Formula, Space group, Case, Functional, Remark, Result
diamond cubic Si, -, Sb_Si–Si_i pair, hybrid DFT (HSE06), the host may rearrange around Sb_Si–Si_i(-1); shallow levels aren't counted, lowest stable charge state -1 e
BaMg3N4Ti, #8, "Va_Mg, 2a site at (0.37, 0, 0.19)", r2SCAN with HSE06 band edges, further charges may be stable, no. of unpaired electrons for defect charge +4 0.00; no. of unpaired electrons for defect charge -1 1; no. of unpaired electrons for defect charge -2 0.00